We ran dielectric-dependent range-separated hybrid r2SCAN on Mg on Se's site in free-standing monolayer 2H-WSe2 and found that its most stable charge with Fermi level in mid gap is 0.00 e, its highest stable charge is 1 e and its lowest stable charge is -1 e. When F replacing one S atom in isolated 1L puckered SnS is calculated with dielectric-dependent range-separated hybrid r2SCAN, the most stable charge with Fermi level in mid gap is 1 e, the highest stable charge is 1 e and the lowest stable charge is -1 e. We ran dielectric-dependent range-separated hybrid r2SCAN on Fe_Te point defect in suspended monolayer 2H-MoTe2 and found that its most stable charge with Fermi level in mid gap is 0.00 e, its highest stable charge is 1 e and its lowest stable charge is -1 e. We ran HSE06 on interstitial Mo inside the layer of free-standing monolayer MoSi2N4 and found that its most stable charge with Fermi level in mid gap is 0.00 e, its highest stable charge is 1 e and its lowest stable charge is 0.00 e. When MoS2 (2H, freestanding monolayer, 2% biaxial compression) with W in place of one Mo atom is calculated with r2SCAN+rVV10, the most stable charge with Fermi level in mid gap is 0.00 e. We ran dielectric-dependent range-separated hybrid r2SCAN on a single Al atom adsorbed on the S side of free-standing 2H Janus MoSSe monolayer (remark: a charge is only barely stable) and found that its most stable charge with Fermi level in mid gap is 1 e, its highest stable charge is 1 e and its lowest stable charge is -1 e. We ran dielectric-dependent range-separated hybrid r2SCAN on an adatom of Pd on free-standing monolayer 1T-ZrS2 and found that its most stable charge with Fermi level in mid gap is 0.00 e, its highest stable charge is 1 e and its lowest stable charge is 0.00 e. We ran r2SCAN+rVV10 on single K adatom on a freestanding 1T-SnSe2 monolayer and found that its most stable charge with Fermi level in mid gap is 1 e. When Ga on B's site beside an adatom of H in free-standing monolayer h-BN is calculated with rev-vdW-DF2, the most stable charge with Fermi level in mid gap is -1 e. We ran HSE06 on C substituting for an outer N atom in free-standing monolayer WSi2N4 and found that its most stable charge with Fermi level in mid gap is -1 e, its highest stable charge is 0.00 e and its lowest stable charge is -1 e.